- cubic LuRu(110) slab in Pm-3m, No. 221: DFT-PBE work function 3.91 eV
- hexagonal Mg₂PtSi in P6₃/mmc, No. 194: r²SCAN+rVV10 magnetic moment 0.00 μB per atom